When the etch step (*Si)SiF3 + F(g) → *Si• + SiF4(g) (F• breaking the last Si-Si back bond; once the site has reacted with 2 HF) on (111) surface of silicon with one H atop every top-layer Si atom (surface unit cell of 1.15 nm²) is calculated with HSE06-D3(BJ)//r2SCAN+rVV10 (remark: not checked against measurements; its electronic state is in doubt), the energy of the adsorbed products relative to the separated reactants, before desorption is -4.61 eV and the desorption energy (E_des) of the gas-phase product is 0.23 eV.
We ran PBE0-D3(BJ) on the gas-phase reaction Se(NEt2)2 → Se(NEt2) + NEt2 and found that its d_reactant(Se-N), leaving ligand is 1.853 Å, its summed Wiberg-Mayer bond order to the departing ligand is 0.90, its relaxed stretching force constant of the bond being broken is 245 N/m, its atoms-in-molecules (AIM) charge on the leaving ligand in the reactant is -0.35 e and its vertical bond dissociation energy, electronic energy only is 203 kJ/mol.
When gaseous [InEt3]2 is calculated with PBE0-D3(BJ), the shortest In-C distance, centre to ligand is 2.179 Å, the maximum In-C distance between the central atom and its ligands is 2.240 Å, the q(In) of the central atom, IAO is 0.85 e, the q_Bader(In), central atom is 1.19 e and the r(M···M) between the two central atoms is 3.087 Å.
We ran transition-state theory on rev-vdW-DF2//r2SCAN+rVV10 on the reaction Hf(NMe2)4 → C8H23HfN4* + H* (by C-H scission; Hf(NMe2)4 = tetrakis(dimethylamido)hafnium) at a full inhibitor layer of methoxytrimethylsilane (bound by SiMe3(OMe) → SiC4H11O* + ½ H2; 2.7 per nm²), less one molecule per cell, on clean (110) facet of W (in-plane cell area 1.48 nm², pressure of the gas 10 Pa) (remark: not checked against measurements; assumes that the H is carried off; its electronic state is in doubt; with estimated vibrations) and found that its log₁₀ of the net reaction rate per surface site (s⁻¹) at 150 °C, side reactions ignored is -2.8, its log₁₀ of the net reaction rate per surface site (s⁻¹) at 250 °C, side reactions ignored is -3.6 and its log₁₀ of the net reaction rate per surface site (s⁻¹) at 350 °C, side reactions ignored is -4.1.
When the reaction O-H* + O-SiH2Cl* → (O)2SiH2* + HCl (later ligand exchange; following O-H* + SiH2Cl2 → O-SiH2Cl* + HCl; the grafted Si is bonded to one O of the surface) on amorphous InGaZnO₄ with a surface OH concentration of 6.9 per nm² (surface cell area 1.16 nm²) is calculated with rev-vdW-DF2//r2SCAN+rVV10 (remark: r2SCAN+rVV10 missed its lab check on barriers; may be largely strain; one patch of a glass that a learned potential made), the activation energy is 0.69 eV, the reverse barrier height with respect to an intermediate is 0.73 eV and the energetic span δE, max(Ej − Ei) with state j after state i, desorption included is 0.69 eV.
When an adsorbed layer of CH₃ on Al-terminated Al₃Ti(110) (1.4 nm² surface supercell) is calculated with r2SCAN+rVV10//rev-vdW-DF2 (remark: not checked against measurements; the surface itself rearranges; at best metastable in rev-vdW-DF2; may be far too high, as forms that rebuild the surface were set aside), the mean adsorption energy (per adsorbate, negative for favorable adsorption) at a surface density of 11.4 nm⁻² is -1.46 eV, the mean adsorption energy (per adsorbate, negative for favorable adsorption) at a surface density of 12.9 nm⁻² is -1.29 eV and the mean adsorption energy (per adsorbate, negative for favorable adsorption) at a surface density of 13.6 nm⁻² is -1.24 eV.
When the reaction Mo(PhEt)* → Mo* + PhEt* on Mo(111) (PhEt: ethylbenzene) is calculated with harmonic transition-state theory on RPBE//rev-vdW-DF2 (remark: no saddle, as the path falls straight to the products), the log10 k_fwd (s⁻¹) at 200 °C is -0.2, the log10 k_fwd (s⁻¹) at 300 °C is 1.9, the log10 k_fwd (s⁻¹) at 400 °C is 3.3 and the log₁₀(k_−1/s⁻¹), reverse step, per site with θ = 1 for each reacting adsorbate, T = 300 °C is 11.0.
We ran ωB97M-V//ωB97X-D3(BJ) on the gas-phase dissociation Cr(acac)⁺ → Cr⁺ + acac (acac: acetylacetonato) (remark: not checked against measurements) and found that its dissociation energy (T = 0 K) is 4.69 eV.
When an O atom (bonded to 2 Ga and 2 Zn; 2.88 Å from the defect) at interstitial H (charge -1; as H on metal; nearest metals Ga at 1.6 Å, Ga at 2.5 Å, Ga at 2.8 Å, Ga at 3.0 Å and Ga at 3.3 Å) in amorphous gallium-zinc oxide (5:1 Ga:Zn) is calculated with DFT (r2SCAN) (remark: not checked against measurements; a learned potential made the glass; usually not the lowest form at this charge; without the cell's charged background, about 0.2 eV higher per unit of positive charge; with the core hole its sign may differ), the initial-state oxygen 1s core-electron binding energy minus its mean value in the film without defects is -0.23 eV and the change in the atom's initial-state O 1s binding energy on introducing the defect is -0.32 eV.
We ran HSE06 on r2SCAN+rVV10 geometries on a freestanding HfO₂ membrane with (100) faces and 7 cation layers, derived from the tetragonal P42/nmc polymorph (indices based on a 3.6 × 3.6 × 5.2 Å unit cell, bare surfaces) (remark: not checked against measurements; the k-mesh can miss a band edge) and found that its depth of the bulk conduction band minimum below the mean vacuum level of the two faces is 0.59 eV.
When am-Ta₂O₅ is calculated with r2SCAN+rVV10 (remark: a learned potential made the glass), the specific mass is 7.82 g/cm^3.
When H2S adsorbed on bare rutile SnO2(110) (coverage 0.78 per nm², reacted: split into SH (on Sn) and H (on O), 1 S-H bond opened) is calculated with ωB97M-V//r2SCAN+rVV10 (remark: not checked against measurements; depends on the slab's thickness), the reaction energy for chemisorption from the gas, with reaction at the surface (negative = exothermic) is -2.20 eV.
When perovskite SrHfO3 with 1 Y for Hf and 1 F for O in 8 formula units (lowest arrangement found, stress-free, space group P1, pseudocubic axes a ≤ b ≤ c) is calculated with DFT (PBEsol) (remark: not checked against measurements; includes local shifts around the defects), the average a-axis polar displacement of hafnium atoms is 0.014 Å, the average b-axis polar displacement of hafnium atoms is 0.002 Å, the mean Hf polar displacement ⟨uc⟩ is 0.006 Å and the ionic polarisation using formal charges is 1.3 μC/cm2.
We ran r2SCAN molecular dynamics on the recoil ejection of Ru from the surface of Ru(0001) without adsorbates (E_recoil = 8.643 eV, directed along the outward normal, on the topmost Ru (9 Ru–Ru bonds to the slab), A_cell = 0.76 nm², T = 0 K, single run) and found that its Ru kinetic energy perpendicular to the surface at 14.32 fs is 7.63 eV, its Ru kinetic energy perpendicular to the surface at 26.45 fs is 6.62 eV, its Ru kinetic energy perpendicular to the surface at 42.33 fs is 5.27 eV, its Ru kinetic energy perpendicular to the surface at 60.51 fs is 3.79 eV, its Ru kinetic energy perpendicular to the surface at 78.39 fs is 2.71 eV and its Ru kinetic energy perpendicular to the surface at 104.54 fs is 1.71 eV.
When Te-doped rutile TiO₂ (1 Te replacing Ti in 8 formula units) (stress-free, space group Cm, the ideal rutile cell's axes a ≤ b, single domain at 0 K and fixed strain) is calculated with DFT (PBEsol) (remark: the same calculation in r2SCAN+rVV10 missed its lab check; functionals disagree over twofold along one direction; functionals disagree on whether it's polar; the cell is polar, so this may be a frozen ferroelectric's response; the gap is narrow, which makes responses unsure; undoped rutile TiO2 comes out much too soft), the lowest principal value of the static dielectric constant κ is 188, the middle eigenvalue of ε_static is 199 and the static dielectric constant εs (largest principal component) is 489.
We ran rev-vdW-DF2 on Ta(HCl)(NH)Cl₃ adsorbed on the N-terminated (101̄1) surface of ε-TaN (remark: this method missed its lab check; some starts fell apart, so it may be short-lived) and found that its formation energy ΔEf with respect to solid tantalum and gaseous HCl, NH₃ and H₂ is -6.96 eV.
When Hf on Al's site next to interstitial H in α-Al2O3 [R-3c] (charge 0, C3 symmetry, local vibrational mode: the highest of 2, mainly a stretch of Hf-H) is calculated with RPBE at r2SCAN's lattice, the harmonic frequency ω is 2330 cm⁻¹.
We ran RPBE//r2SCAN+rVV10 on the reaction AsH3(g) → AsH2* + H* (dissociative adsorption; AsH2 goes to the Si atom and H to the Sb atom) at the two atoms of one dimer (bare Si and bare Sb) on 2×1-reconstructed clean Si(001) (surface cell area 2.36 nm²) (remark: not checked against measurements; the adsorbed state is at another site) and found that its precursor-state adsorption energy before reaction (negative = bound) is -0.35 eV.
We ran hybrid DFT (HSE06) on As on C's site in Si2CN4 [Aea2] (remark: a lower state may be missing; this method missed its lab check on levels) and found that its emission linewidth at 300 K for electron capture by the 0 charge state is 0.65 eV.
When gaseous TaCl5(NMe3)⁻ (doublet, anion of: pentachloro(trimethylamine)tantalum) is calculated with ωB97X-D3(BJ), the zero-point energy EZP is 3.558 eV.
When the reaction Co(CH2CHCH2)(CO)3(g) + Al(CH3)3(g) → CoAl(s) + 3 C2H2(g) + 3 CO(g) + 4 H2(g) is calculated with r2SCAN+rVV10//rev-vdW-DF2 (remark: this method missed its lab check, putting depositions too far uphill), the electronic contribution to the reaction energy is 10.26 eV, the reaction free energy at 200 °C with each gas at 1 bar is 4.35 eV, the reaction free energy at 300 °C with each gas at 1 bar is 3.33 eV and the reaction free energy at 400 °C with each gas at 1 bar is 2.31 eV.
When SiHBr₃* → SiHBr₂* + Br* on the Si-terminated Mo₃Si(110) surface is calculated with harmonic transition-state theory on RPBE//rev-vdW-DF2 (remark: it probably has a faster way to split; DFT didn't follow the whole path; the reactant is unbound in this method, so this means little), the log10 k_fwd (s⁻¹) at 200 °C is 13.0, the log10 k_fwd (s⁻¹) at 300 °C is 13.1 and the log10 k_fwd (s⁻¹) at 400 °C is 13.0.
When MoSi₂ deposition via MoCl₄(g) + 3 SiH₃N(CH₃)₂(g) → MoSi₂(s) + SiCl₄(g) + 3 CH₃NCH₂(g) + 6 H₂(g) is calculated with optB88-vdW//rev-vdW-DF2 (remark: this method missed its lab check, putting depositions too far uphill), the electronic contribution to the reaction energy is 0.58 eV, the reaction free energy at 200 °C with each gas at 1 bar is -3.25 eV, the reaction free energy at 300 °C with each gas at 1 bar is -3.91 eV and the reaction free energy at 400 °C with each gas at 1 bar is -4.57 eV.
We ran TASK on a regular Si-Si bond with added F near the interface of Si4O5N2 on Si(001) (located in Si, interface 1 at a distance of 1.0 Å) (remark: one site in one model; the defect moves or rebonds away from this site; the same calculation in HSE06 missed its lab check) and found that its Et − Ev (+1/0), Si is 0.78 eV and its Et − Ev (0/-1), Si is 0.76 eV.